| crystal | symmetry | system | theory | remark | result |
|---|---|---|---|---|---|
| gas-phase reaction InMe3 + H2O → InMe2(OH) + CH4 | - | - | transition-state theory on PBE0-D3(BJ) | not checked against measurements; the barrier from the reactants' complex may be much higher | log10 of the rate per molecule in s⁻¹ at a co-reactant partial pressure of 100 Pa and 200 °C -1.0; log10 of the rate per molecule in s⁻¹ at a co-reactant partial pressure of 100 Pa and 300 °C -0.3; log10 of the rate per molecule in s⁻¹ at a co-reactant partial pressure of 100 Pa and 400 °C 0.2 |
| amorphous HfO2 film surface with an areal OH density of 6.7/nm² | - | reaction [C2H5S]* + HfCl4 → Cl* + [C2H5S]HfCl3 at a full inhibitor layer of ethanethiol (bound by EtSH + OH* → C2H5S* + H2O; 3.3 per nm²), less one molecule per cell,, supercell area 1.19 nm², p_gas = 10 Pa | transition-state theory on HSE06-D3(BJ)//r²SCAN+rVV10 | not checked against measurements; in the adsorbed product the ligand only bridges to the surface; one patch of a glass that a learned potential made; with estimated vibrations | Arrhenius desorption energy E_des of the gaseous product, T = 250 °C 1.85 eV; log10(k_des/s⁻¹) of the gaseous product at 250 °C 2.2 |
| Br_Al in γ-TiAl(110) (Al termination, depth 5.5 Å) | - | orientation given in four-atom-cell notation | rev-vdW-DF2 | - | Br height above the topmost atoms of the clean surface -5.45 Å; deviation of the bromine atom from the regular lattice position 0.27 Å; nearest-neighbor Br–Ti distance 2.69 Å; nearest-neighbor Br–Al distance 2.91 Å; QTAIM charge of Br -1.00 e; maximum displacement of the host atoms 0.20 Å |
| SiHI3* → SiHI2* + I* on the Si-terminated NbSi2(10-12) surface | - | - | harmonic transition-state theory on rev-vdW-DF2 | this method missed its lab check on barriers; an adsorbate has partly split; the barrier may be too low, as DFT didn't follow the whole path | log10 of the forward rate constant in s⁻¹ at 200 °C 12.0; log10 of the forward rate constant in s⁻¹ at 300 °C 12.1; log10 of the forward rate constant in s⁻¹ at 400 °C 12.1 |
| α-cristobalite SiO2(101) surface with 4.9 Cl atoms per nm² | - | reaction Cl* + SiMe3(NMe2) → NMe2* + SiMe3Cl (SiMe3(NMe2) = (dimethylamino)trimethylsilane), supercell area 1.63 nm², p_gas = 10 Pa | transition-state theory on rev-vdW-DF2//r²SCAN+rVV10 | this method missed its lab check on sticking probabilities | common logarithm of the net per-site reaction rate in s⁻¹ at 150 °C, competition from other reactions ignored -19.6; common logarithm of the net per-site reaction rate in s⁻¹ at 250 °C, competition from other reactions ignored -16.5; common logarithm of the net per-site reaction rate in s⁻¹ at 350 °C, competition from other reactions ignored -14.4; common logarithm of the net per-site reaction rate in s⁻¹ at 450 °C, competition from other reactions ignored -12.8 |
| amorphous Si3N4 film surface with NH2 and NH site densities of 4.3 and 4.3 nm⁻², respectively | - | reaction N-H* + MoO2Cl2 → N-MoO2Cl* + HCl at a full inhibitor layer of HCOOH (bound by HCOOH + NH2* → CHO2* + NH3; 4.3 per nm²), cell footprint 1.16 nm² | r²SCAN+rVV10 | an unconfirmed saddle; one patch of a glass that a learned potential made; the slab has a lower form | Bader charge on the reacting N atom in the transition state -1.98 e; Bader charge on the reacting H atom in the transition state 0.42 e; Bader charge on the reacting Mo atom in the transition state 2.55 e; Bader charge on the reacting Cl atom in the transition state -0.54 e |
| amorphous In-Zn mixed oxide with a molar In-to-Zn ratio of 5:1 | - | O atom (bonded to 4 In; 2.89 Å from the defect) at interstitial H (charge +1; as a hydroxyl; nearest metals In at 2.4 Å, In at 2.5 Å, In at 2.6 Å, In at 2.8 Å and In at 3.3 Å) | HSE06 on r²SCAN geometries | such values missed their lab check; a learned potential made the glass | electric quadrupole coupling constant C_Q of the O-17 nucleus -1.55 MHz |
| *CH3CH → *CH2CH + *H over Ru(0001) | - | - | rev-vdW-DF2 | not checked against measurements | energy change of the surface reaction, each species adsorbed on its own -0.31 eV |
| gaseous BH2Me | - | name: methylborane | ωB97M-V without VV10//ωB97X-D3(BJ) | not checked against measurements | orientationally averaged static electronic polarizability 4.43 Å3 |
| Ru2 Sc1 | P63/mmc, hexagonal | r2SCAN-relaxed structure | r2SCAN | - | ballistic conductance per unit area across the (0001) plane 0.927 ×10¹⁵ S/m²; ballistic conductance per unit area across the (10-10) plane 0.580 ×10¹⁵ S/m²; ballistic conductance per unit area across the (11-20) plane 0.601 ×10¹⁵ S/m²; ballistic conductance per unit area across the (10-11) plane 0.709 ×10¹⁵ S/m² |
| formation of cyclo[C(CH2CH3)CH2CH2CH2CH]* and H* from cyclo[C(CH2CH3)CH2CH2CH2CH2]* on the Ni(111) facet | - | - | harmonic transition-state theory on r²SCAN+rVV10//rev-vdW-DF2 | the same calculation in rev-vdW-DF2 missed its lab check on barriers | log10 of the forward rate constant in s⁻¹ at 200 °C 10.6; log10 of the forward rate constant in s⁻¹ at 300 °C 11.0; log10 of the forward rate constant in s⁻¹ at 400 °C 11.3; base-10 logarithm of the per-site reverse rate constant in s⁻¹ at 300 °C and unit coverages 3.6 |
| •Si≡Si_2O defect in the near-interface region of HfO2/SiO2 on (001)-oriented Si (structural model 2) | - | 0.6 Å deep in Si, interface 4, bottom Si(001)/SiO2 interface | TASK | one site in one model; the same calculation in HSE06 failed its lab check | 0/-1 CTL with respect to the VBM of Si 0.85 eV |